Calculated properties

amorphous Si₃N₄ film surface with NH₂ and NH site densities of 4.3 and 4.3 nm⁻², respectively, reaction N-H* + Hf(NMe2)4 → N-Hf(NMe2)3* + HNMe2 (Hf(NMe2)4 = tetrakis(dimethylamido)hafnium), 1.16 nm² supercell, gas pressure 10 Pa / transition-state theory on optB88-vdW//r²SCAN+rVV10 (remark: r2SCAN+rVV10 missed its lab check on sticking probabilities; crowded by its periodic images; its edge-sharing tetrahedra may be unusually reactive; one patch of a glass that a learned potential made; the adsorbed molecule has a nearly broken bond; the slab has a lower form) / Arrhenius activation energy for reaction from the adsorbed state (250 °C): 0.25 eV / log k (base 10, k in s⁻¹) for the surface reaction from the adsorbed state at 250 °C: 10.6
bare W(110) surface, reaction HfCp(OMe)3 → C8H13HfO3* + H* (by C-H scission; HfCp(OMe)3 = (cyclopentadienyl)trimethoxohafnium) at a full inhibitor layer of (dimethylamino)trimethylsilane (bound by SiMe3(NMe2) → SiC5H14N* + ½ H2; 2.0 per nm²), less one molecule per cell,, 1.48 nm² supercell, gas pressure 10 Pa / transition-state theory on optB88-vdW//r²SCAN+rVV10 (remark: not checked against measurements; with estimated vibrations) / Arrhenius activation energy for reaction from the adsorbed state (250 °C): 1.05 eV / log k (base 10, k in s⁻¹) for the surface reaction from the adsorbed state at 250 °C: 3.0 / log10 of the reaction probability per surface collision at 250 °C: 0.0
bare Ru(0001) surface, reaction HfCp(OMe)3 → C8H13HfO3* + H* (by C-H scission; HfCp(OMe)3 = (cyclopentadienyl)trimethoxohafnium) at a full inhibitor layer of butanethiol (bound by BuSH → C4H9S* + ½ H2; 5.7 per nm²), less one molecule per cell,, 1.57 nm² supercell, gas pressure 10 Pa / transition-state theory on optB88-vdW//r²SCAN+rVV10 (remark: not checked against measurements; an unconfirmed saddle; with estimated vibrations) / Arrhenius activation energy for reaction from the adsorbed state (250 °C): 1.41 eV / log k (base 10, k in s⁻¹) for the surface reaction from the adsorbed state at 250 °C: -5.2 / log10 kr (reverse reaction, kr in s⁻¹) at 250 °C: 6.5 / log10 of the reaction probability per surface collision at 250 °C: -15.6
amorphous SiO2 with 4.1 OH per nm², reaction Ru(tmm)(CO)3 → Ru(tmm)(CO)2* + CO (Ru(tmm)(CO)3 = tricarbonyl(trimethylenemethane)ruthenium) at a full inhibitor layer of tris(dimethylamino)(methyl)silane (bound by SiMe(NMe2)3 + H* → SiC5H15N2* + C2H7N; 1.4 per nm²), 1.45 nm² cell, gas at 10 Pa / transition-state theory on ωB97M-V//r²SCAN+rVV10 (remark: not checked against measurements; one patch of a glass that a learned potential made; the slab has a lower form; with estimated vibrations) / Arrhenius activation energy for reaction from the adsorbed state (250 °C): 1.65 eV / log k (base 10, k in s⁻¹) for the surface reaction from the adsorbed state at 250 °C: -4.0 / log10 kr (reverse reaction, kr in s⁻¹) at 250 °C: 11.0 / log10 of the reaction probability per surface collision at 250 °C: -15.9
bare TiN(100), reaction [C5H7O2]* + Ru(PhEt)(Et-chd) → [C5H7O2]Ru(PhEt)* + Et-chd (Ru(PhEt)(Et-chd) = (1-ethyl-1,4-cyclohexadiene)(ethylbenzene)ruthenium) at a full inhibitor layer of acetylacetone (enol) (bound by Hacac → C5H7O2* + ½ H2; 3.4 per nm²), less one molecule per cell,, 1.78 nm² cell, gas at 10 Pa / transition-state theory on optB88-vdW//r²SCAN+rVV10 (remark: not checked against measurements; a higher saddle may lie on the way; from a constrained structure, not a true saddle; its electronic state is in doubt; with estimated vibrations) / Arrhenius activation energy for reaction from the adsorbed state (250 °C): 2.21 eV / log k (base 10, k in s⁻¹) for the surface reaction from the adsorbed state at 250 °C: -7.3
a-Al₂O₃ (7.2 OH/nm²), reaction [C4H9O3P]H* + HfCl4 → [C4H9O3P]HfCl3* + HCl at a full inhibitor layer of butylphosphonic acid (bound by BuPO3H2 + OH* → PC4H10O3* + H2O; 5.4 per nm²), 1.11 nm² supercell, gas pressure 10 Pa / transition-state theory on HSE06-D3(BJ)//r²SCAN+rVV10 (remark: not checked against measurements; from a constrained structure, not a true saddle; one patch of a glass that a learned potential made; the reference layer relaxed to a lower form; the slab has a lower form; the top may be a constrained point on the way into the layer; with estimated vibrations) / Arrhenius activation energy for reaction from the adsorbed state (250 °C): 0.79 eV / log k (base 10, k in s⁻¹) for the surface reaction from the adsorbed state at 250 °C: 4.9 / log10 of the reaction probability per surface collision at 250 °C: -8.0
bare Si(100), with buckled dimers (p(2×2)), reaction SiCl4 → SiCl3* + Cl*, 1.18 nm² cell, gas at 10 Pa / transition-state theory on HSE06-D3(BJ)//r²SCAN+rVV10 (remark: r2SCAN+rVV10 missed its lab check on sticking probabilities; a lower path may exist; the path was followed in a higher electronic state; with estimated vibrations) / Arrhenius activation energy for reaction from the adsorbed state (250 °C): 0.39 eV / log k (base 10, k in s⁻¹) for the surface reaction from the adsorbed state at 250 °C: 8.9 / log10 kr (reverse reaction, kr in s⁻¹) at 250 °C: -9.9 / log10 of the reaction probability per surface collision at 250 °C: -1.8
bare Pt(111), reaction [C2H4O]H* + MoO2Cl2 → [C2H4O]MoO2Cl* + HCl at a full inhibitor layer of ethanol (bound by EtOH → C2H5O* + ½ H2; 4.2 per nm²), 1.67 nm² cell, gas at 10 Pa / transition-state theory on r²SCAN+rVV10 (remark: not checked against measurements; an unconfirmed saddle; the reference layer relaxed to a lower form; with estimated vibrations) / Arrhenius activation energy for reaction from the adsorbed state (400 °C): 0.52 eV / log10 of the first-order pre-exponential factor for reaction of the adsorbed species in s⁻¹ at 400 °C: 13.2 / log k (base 10, k in s⁻¹) for the surface reaction from the adsorbed state at 400 °C: 9.3 / log10 kr (reverse reaction, kr in s⁻¹) at 400 °C: 11.6 / log10 of the reaction probability per surface collision at 400 °C: -3.0
bare Mo(110) surface, reaction [C4H10O3P]* + Mo(PhEt)2 → [C4H10O3P]Mo(PhEt)* + PhEt (Mo(PhEt)2 = bis(ethylbenzene)molybdenum) at a full inhibitor layer of butylphosphonic acid (bound by BuPO3H2 → PC4H10O3* + ½ H2; 5.9 per nm²), 1.54 nm² supercell, gas pressure 10 Pa / transition-state theory on r²SCAN+rVV10 (remark: not checked against measurements; a structure isn't fully relaxed; from a constrained structure, not a true saddle; with estimated vibrations) / Arrhenius activation energy for reaction from the adsorbed state (250 °C): 7.43 eV / log10 of the first-order pre-exponential factor for reaction of the adsorbed species in s⁻¹ at 250 °C: 12.5 / log k (base 10, k in s⁻¹) for the surface reaction from the adsorbed state at 250 °C: -59.1 / log10 of the reaction probability per surface collision at 250 °C: -73.6